First-principles data

Crystal; Space group; Case; Functional; Remark; Radial force constant of the shortest Si–N pair [eV/Å²]; Radial force constant k_r between Si and each of the 2nd to 4th closest neighbouring N atoms [eV/Å²]
wurtzite InN; P63mc; Si on In's site, charge +1; DFT (PBEsol); the host's gap nearly or wholly closes in this functional; 9.2; 8.2